Calculated properties

## Ta4WRu (P4/mmm)
r2SCAN results
cell volume per atom: 16.8 A^3/atom

## Y5RhPd4 (P4/mmm)
PET-OMat-S (machine-learned potential) results
cell volume per atom: 21.4 A^3/atom

## KBaSb (P63/mmc)
PET-OMAD-S (machine-learned potential) results
cell volume per atom: 37.5 A^3/atom

## Cu2ZnGeSe3Te (Cm)
PBEsol results
cell volume per atom: 22.6 A^3/atom